Simulation summary

compound & symmetry & case & method & remark & result \\
\hline
bare Ru(0001) & - & band of the twist of NH2 bonded to two Ru (2 modes per cell) at the reacting site after the step N2H4 → NH2* + NH2* (N2H4 dissociates at its N-N bond), 1.0 nm² cell & PBEsol & not checked against measurements; the product may have lower forms & infrared intensity per cell for polarization perpendicular to the surface 0.0 km/mol \\
bixbyite In2O3 & Ia-3 & complex of Al replacing In and Mo replacing In (Al_{In}–Mo_{In}), charge +2, spin 1/2, on the In site with 6 O at a mean 2.18 Å and the In site with 6 O at a mean 2.19 Å, about C1 symmetry, nucleus: O with 1 Mo at 1.94 Å and 3 In at 2.23 to 2.35 Å, 1.94 Å from the atom with the most spin & HSE06 & - & ¹⁷O A_iso -2.79 MHz; anisotropic ¹⁷O hyperfine coupling constant b (A∥ = a + 2b) -8.27 MHz; electric quadrupole interaction constant eQV_zz/h of O-17 1.92 MHz; EFG asymmetry (Vxx − Vyy)/Vzz 0.14; local spin population from Voronoi analysis 0.052 electrons; local p-channel spin population (PAW-sphere projection) 0.024 electrons \\
amorphous indium gallium zinc oxide with an atomic ratio of In:Ga:Zn = 3:2:1 & - & O atom (neighbours Ga at 2.02 Å (which has 5 O), In at 2.09 Å (5 O), In at 2.12 Å (4 O), In at 2.35 Å (6 O)), melt-quench model no. 5, without defects & r2SCAN ΔSCF & not checked against measurements; a learned potential made the glass & O 1s binding energy relative to the average for oxygen in the defect-free film -0.11 eV \\
K-doped tetragonal (P42/nmc) ZrO2 with K on 6.25% of cation sites and compensating vacancies on 4.69% of O sites & - & no applied stress, one SQS realization with cell contents Zr30K2O61 & r2SCAN+rVV10 & the tetragonal cell is distorted, and is tetragonal only on average; nearer to cubic than to tetragonal & average AIM (Bader) charge of K 0.82 e; average AIM (Bader) charge of Zr 2.69 e; average AIM (Bader) charge of O -1.35 e \\